[one-shot HSE06 on r²SCAN+rVV10 orbitals and geometries] Wulff-shaped particle of rock salt (Fm-3m) ZnO, with H2O at Δμ = -1.0 eV (relative to the free molecule, 0 K), neglecting all but bulk and surface energies (remark: the same calculation in r2SCAN+rVV10 missed its lab check; rough under about 2 nm): equivalent sphere diameter below which it is more stable than the wurtzite (P63mc) phase (at that phase's density) = 0.79 nm
[ωB97X-D3(BJ)] gaseous Hf(vinyl)(NMe2)3⁻, doublet, anion of: tris(dimethylamido)(vinyl)hafnium (remark: the ion is at best metastable): zero-point vibrational energy = 7.628 eV
[DFT-PBEsol] H diffusion along the coincidence interface of Ru(0001) with N-terminated WC-type TaN(0001), 16:13 heterointerface supercell, azimuthal angle 13.9°, misfit strain of 2.2% and 2.2% accommodated in TaN (remark: the same calculation in r2SCAN missed its lab check; an idealized interface): ΔE_seg (reference: most stable solute site in bulk Ru, negative = segregation favored) = 0.01 eV
[harmonic transition-state theory on rev-vdW-DF2] dissociation of surface-bound cyclo[C(CH₂CH₃)CH₂CH₂CH₂CH₂] into cyclo[C(CH₂CH₃)CH₂CH₂CH₂CH]* and H* on Ni₂Al₃(101̄1) terminated by Al (remark: this method missed its lab check on barriers): 200 °C forward rate constant, log10(k/s⁻¹) = 3.2, 300 °C forward rate constant, log10(k/s⁻¹) = 5.0, 400 °C forward rate constant, log10(k/s⁻¹) = 6.3, log10 k_b (s⁻¹ per site, unit coverages) at 300 °C = 0.7
[rev-vdW-DF2] amorphous InGaZnO₄ with a surface OH density of 6.9 nm⁻², band of the twist of CH2 bonded to C and N (mixed with the wag of CH2 bonded to C and N; the higher in wavenumber of 2 such; one mode per cell) at the reacting site before the step O-SiH2(NEt2)* + H2O → O-SiH2(OH)* + HNEt2 (earlier: SiH2(NEt2)2 binds at O-H and loses NEt2 as HNEt2), cell area 1.2 nm² (remark: such values missed their lab check in r2SCAN+rVV10; one small patch, and a learned potential made the glass): harmonic frequency = 1316 cm-1
[r²SCAN + T-matrix and Boltzmann transport] zincblende Ge₀.₅Si₀.₅, Cr interstitial, ordered model, q = +1, spin moment 5 μ_B, without phonon-carrier scattering, n_def = 1×10²⁰ cm⁻³ (remark: this method missed its lab check on dopants that give free carriers; leaves out scattering by the defect's spin or reorientation; the real, disordered material conducts heat much less well): mean defect-induced phonon scattering rate at 0.5 THz = 0.0080 ns⁻¹, mean defect-induced phonon scattering rate at 1 THz = 0.17 ns⁻¹, mean defect-induced phonon scattering rate at 1.5 THz = 1.5 ns⁻¹, mean defect-induced phonon scattering rate at 2 THz = 13 ns⁻¹, mean defect-induced phonon scattering rate at 3 THz = 53 ns⁻¹, mean defect-induced phonon scattering rate at 4 THz = 42 ns⁻¹
[LAK on r²SCAN geometries] GaSb:P (F-43m, N_P = 5.5×10²⁰ cm⁻³, 3.12% of Sb sites), ordered neutral dopants, r2SCAN+rVV10 lattice parameters of the pristine host, spin-orbit coupling neglected (remark: not checked against measurements): dopant scattering strength for electrons 0.14 eV from the band edge at scattering vector 0.89 Å⁻¹, as rms matrix element times cell volume = 110 eV Å³
[r²SCAN+rVV10] hydrogen-terminated Si(111) surface, reaction GeH3SiH3(g) + H* → SiH3* + GeH4(g) (exchange with a surface group; the molecule's Si atom gives one of its own H atoms to the leaving group, and takes the surface's) at a surface Si atom, 1.15 nm² supercell (remark: not checked against measurements): reactant adsorption energy (negative if bound) = -0.20 eV, final-state energy with the by-product desorbed, referenced to the isolated reactants = -0.16 eV, energy of the adsorbed products relative to the separated reactants, prior to desorption = -0.31 eV, energy of desorption of the volatile reaction product = 0.15 eV
[optB88-vdW//rev-vdW-DF2] Rh(CF₃C(O)CC(CF₃)O)(CO)₂(ads) → Rh(CO)₂(ads) + CF₃C(O)CC(CF₃)O(ads) on Rh(211) (remark: this method puts whole depositions too far uphill): surface reaction energy ΔE, each adsorbate in its own cell = 0.15 eV
[ωB97M-V/SMD//B3LYP-D4] Ge-Ge bond scission of the Ge model cluster Ge(GeH₃)₂(OH)-GeH₃ by HF in the presence of H₃O⁺ in water, associative mechanism, 3 additional explicit waters, preformed etchant complex at 1 mol/L (remark: this method missed its lab check; a structure keeps a stray imaginary mode): G_rel of the Ge–F bond-forming, H-transfer transition state TS1 (25 °C, zero at separated reactants) = 13.8 kJ/mol
[DFT (r2SCAN)] rutile TiO₂, Tc incorporated on the Ti sublattice, in the q = +3 charge state (remark: such values missed their lab check): initial-state chemical shift of the oxygen 1s binding energy for one atom 3.6 Å from the centre of the defect, referenced to the perfect lattice = -0.01 eV, O 1s ΔBE (initial state, defective minus perfect crystal, 3-atom average at 4.6 Å from the defect center) = 0.20 eV
[DFT-PBEsol] S at the Σ5 (310)[001] symmetric tilt boundary in body-centred cubic W, boundary loaded with 1.26 solute atoms per nm² (remark: the same calculation in r2SCAN missed its lab check): ΔE_seg of the lowest-energy segregation site vs. the most stable bulk W site (negative = favourable) = -2.76 eV
[PBEsol ΔSCF on r²SCAN+rVV10 geometries] bare β-Si3N4(0001), C atom (in C2H6N; bonded to 3 H and N; 2.3 Å above the adsorbate-free surface's top heavy atom) of reacted Ti(NMe2)4 (split into C6H18N3Ti (on N and Si) and C2H6N (on Si)), coverage 0.67 per nm² (remark: not checked against measurements; the surface is metastable, as it has a lower form; other products may be lower): core-level C 1s binding-energy shift relative to C bonded to 3 H and N in gaseous Ti(NMe2)4, a mean over 8 such atoms = 0.19 eV
[ωB97M-V/SMD//B3LYP-D4] second transition state in the aqueous cleavage of the Si-N bond of Si(OSi(OH)3)(OH)2-NHSiH3 (a cluster model of nitride with silica on it) by HO2⁻ (keeping its O-O bond), 3 further explicit waters, etchant at 1 mol/L, associative path; at this point: H transfer: Si–N(leaving group) Wiberg bond index = 0.51, partial charge on the central Si from IAO population analysis = 1.82 e, IAO charge on the leaving N = -1.08 e
[r²SCAN ΔSCF on r²SCAN+rVV10 geometries] hydroxylated α-Al2O3(0001), with 15.3 bridging OH per nm², C atom (in a molecule with no bond to the surface; bonded to H and 2 C; one of 5 alike) of intact adsorbed benzaldehyde, coverage 0.73 per nm² (remark: not checked against measurements): initial-state part of the C 1s shift (relative to C bonded to H and 2 C in gaseous benzaldehyde, a mean over 5 such atoms) = -0.17 eV
[r²SCAN on HSE06 geometries] BN (F4̄3m), Co incorporated on the B sublattice, charge 0, spin 1, about Cs symmetry, nucleus: N with 3 B at 1.51 to 1.53 Å and 1 Co at 1.79 Å, 1.79 Å from the atom with the most spin (remark: in a test radical the isotropic part was over 25% off the all-electron value): a_iso(¹⁴N) = 5.18 MHz, ¹⁴N anisotropic hyperfine constant b (A∥ = a + 2b) = 3.30 MHz
[r²SCAN+rVV10//rev-vdW-DF2] reaction MoO2Br2(g) + 1/2 H2(g) + NH3(g) → MoN(s) + Br2(g) + 2 H2O(g) (remark: this method missed its lab check, putting depositions too far uphill): electronic contribution to the reaction energy = 1.33 eV, Gibbs free energy of reaction at 200 °C and 1 bar partial pressure of each gas = 1.18 eV, Gibbs free energy of reaction at 300 °C and 1 bar partial pressure of each gas = 1.14 eV, Gibbs free energy of reaction at 400 °C and 1 bar partial pressure of each gas = 1.10 eV
[RPBE on rescaled r²SCAN geometries] Mo2C (Pbcn), O migration by the interstitial mechanism (remark: not checked against measurements; the lowest interstitial has a host atom off its site, which may take a high barrier to reach; in the undisturbed crystal it would dissolve less, bind to vacancies more strongly and perhaps move faster; reaching this path from the most stable site may cost more): diffusion barrier along [001] without ZPE correction = 0.83 eV, migration energy E_m along [001] including r2SCAN ZPE = 0.78 eV
[DFT (r2SCAN)] Ge (Fd-3m) with Se on 0.781% of the Ge sites (3.4×10²⁰ cm⁻³), periodic array of neutral dopants, at the undoped r2SCAN lattice, no spin-orbit coupling, conduction band edge taken at L (remark: not checked against measurements; its carriers are neither clearly free nor bound): dopant-induced shift of the lowest CBM sublevel = -0.548 eV, spectral weight (split conduction band edge, lowest level) = 10 %, conduction band edge shift ΔE_c on doping (second-lowest split level) = -0.017 eV, Bloch spectral weight of the next-to-lowest level of the split CB edge = 74 %, dopant-induced energy shift of the third-lowest level arising from conduction-band-edge splitting = 0.214 eV, weight of the third-lowest level split from the CBM = 9 %
[binary-encounter-Bethe (BEB) theory on G0W0 levels//ωB97X-D3(BJ)] gaseous WOCl4(thf), name: tetrachlorooxo(tetrahydrofuran)tungsten (remark: not checked against measurements): total electron ionization cross section at 12 eV = 0.597 Å², total electron ionization cross section at 15 eV = 4.03 Å², total electron ionization cross section at 20 eV = 11.4 Å², total electron ionization cross section at 30 eV = 21.8 Å², total electron ionization cross section at 50 eV = 30.3 Å², total electron ionization cross section at 70 eV = 32.1 Å²
[r²SCAN-D4/SMD//B3LYP-D4] aqueous Ta-O scission with H₃PO₄ as the etching species (TaO(OH)₂-OTaO(OH)₂ cluster for Ta₂O₅), 1 further explicit water, 1 mol/L etchant, metal-first pathway (the new group binds the metal first) (remark: this method missed its lab check; includes the metal's uptake of water; the metal may hold too few waters; forms with a further bridge, which can be much lower, were left out): Gibbs free energy of association of the separated reactants into the reactant complex at 25 °C = -41.1 kJ/mol, relative free energy ΔG of IM1 at 25 °C (bond still intact, new ligand other than water at the metal centre, separated reactants taken as zero) = -82.4 kJ/mol, free energy of the second transition state (Ta–O bond formation and hydrogen transfer) with respect to the isolated reactants at 25 °C = -77.5 kJ/mol, G_rel of intermediate 2 after coordination of a new non-water ligand to the metal and before bond cleavage (25 °C, reference: separated reactants) = -95.6 kJ/mol, Gibbs energy ΔG of the Ta–O bond-breaking transition state TS3 at 25 °C referenced to infinitely separated reactants = -35.7 kJ/mol, product-complex free energy at 25 °C, referenced to the free reactants = -48.2 kJ/mol
[DFT (r2SCAN)] Si2N2O (Cmc21), Bi on Si's site, net spin 1 μB at charge -2 and 0 μB at charge -3, in a metastable form at charge -2 (remark: it has rearranged away from the named sites; one charge is never the lowest (negative U); the same atoms are lower as another defect; such values missed their lab check): Franck–Condon shift d_FC in charge state -2, from the geometry of charge state -3 = 1.04 eV, Franck–Condon shift d_FC in charge state -3, from the geometry of charge state -2 = 1.86 eV
[LAK on r²SCAN geometries] amorphous oxide with a metal composition of In:Ga:Zn = 3:1:1, Ga atom (bonded to 4 O; 3.20 Å from the defect) at interstitial H (charge -1; as H on metal; nearest metals In at 1.8 Å, In at 2.3 Å, In at 2.7 Å, In at 3.0 Å and Ga at 3.2 Å) (remark: such values missed their lab check; a learned potential made the glass; usually not the lowest form at this charge): ⁷¹Ga quadrupolar coupling constant C_Q = -15.5 MHz
[DFT-PBEsol] fluorinated monoclinic HfO2(-111), with 18.3 F per nm², band of the Hf-F stretch of F bonded to two Hf (mixed with the skeletal bend at Hf bonded to four F and three O; skeletal bend at Hf bonded to three F and four O; the lower in wavenumber of 2 such; 3 modes per cell), cell area 1.3 nm²: mean internuclear distance r of the bonds taking part in the stretch = 2.294 angstrom